Calculated properties

Q: What does r2SCAN on r2SCAN+rVV10 geometries give for reacted Zr(NEtMe)4 (split into C9H24N3Zr (on O and Si) and C3H8N (on Si)) on dried amorphous SiO2 surface with strained, exposed Si and a free OH density of 1.4 nm⁻² (coverage = 0.69/nm2) (remark: one small patch, and a learned potential made the glass; the surface is metastable, as it has a lower form; other products may be lower)?
A: The shift of the vacuum level by the adsorbate (relative to the adsorbate-free surface) is -0.57 eV.